formula, space group, system, functional, result
YbPdAs, P6̄2m, P = 6 GPa, r2SCAN-L, mean density of states in a window of roughly ±0.2 eV centred on EF 0.499 states/eV per atom
Mg₂CuF₈, C2/m, -, DFT-HSE06, magnetic moment 0.1 μB/atom
H₄CoO₂Br₂, C2/m, -, DFT-PBEsol, magnetic moment 0.3 μB/atom
CuAlOTe, P4/nmm, -, SevenNet-l3i5 (machine-learned potential), formation energy per atom -1.0 eV per atom
BaYCu₂Ga₂, P3̄m1, -1.2% [11̄00] uniaxial strain, DFT-r2SCAN, lattice parameter along the a axis 4.458 Å; c lattice constant 7.852 Å; ρ 6.005 g cm⁻³; mean NN distance 2.782 Å; minimum first-shell coordination distance d_min of Ba 3.562 Å; longest center-to-vertex distance in the Ba coordination polyhedron 3.926 Å
Sc2CuInO5, P3m1, at 9 GPa, Hartree-Fock, computed minimum vertical band gap 8.281 eV
NaBe₄As₃, R3̄m, -, DFT-r2SCAN, formation energy per atom -0.3 eV per atom
ordered MoSn₀.₅Si₀.₅, R3m, -, PET-OMat-S (machine-learned potential), polycrystalline shear modulus in the Voigt-Reuss-Hill approximation 57.43 GPa; Young's modulus (Voigt–Reuss–Hill average) 154.1 GPa; stiffness matrix element C11 208.7 GPa; stiffness matrix element C12 101.0 GPa; stiffness matrix element C13 157.0 GPa; stiffness matrix element C33 272.9 GPa
V₂ReS₆, Cm, +1.5% [010] uniaxial strain, r2SCAN+rVV10, V/N 17 Å³/atom
SnBr₂, Pnma, +1.5% [001] uniaxial strain, r2SCAN+rVV10, effective mass of electrons 0.61 m0
SnTiSSe₃, Pm, -, r2SCAN+rVV10, V/N 24 Å³/atom
Au₂CuTiTe₄, I4̄2m, -, DFT-PBEsol, softest optical mode frequency at q = 0 (negative if unstable) 17.34 1/cm